Calculated properties

Ca2Co2O5 [No. 46] / HSE06 hybrid DFT (remark: not the ground state) / electronic DOS in a window of about ±0.4 eV centered on the Fermi energy 0.057 states/eV per atom / spin polarization around the Fermi energy 97.61 % / highest spin moment of any atom 2.966 μ_B
Mg2CdSc6In3 [No. 12] / r2SCAN meta-GGA / electronic DOS in a window of about ±0.4 eV centered on the Fermi energy 0.799 states/eV per atom / highest Gamma-point phonon wavenumber of the calculated cell 286.4 1/cm